Calculated properties

When hexagonal TiTaC2 [P-6m2] is calculated with DFT-r2SCAN, the D(E) averaged from about 0.4 eV below to about 0.4 eV above E_F is 0.307 states/eV per atom.